Simulation summary

At the r2SCAN meta-GGA level, Mg3CoPd2Sn3 (P-62m) shows an average partial charge on magnesium by Bader partitioning of 1.60 e, an average partial charge on cobalt by Bader partitioning of -0.75 e, an average partial charge on palladium by Bader partitioning of -1.51 e and an average partial charge on tin by Bader partitioning of -0.34 e.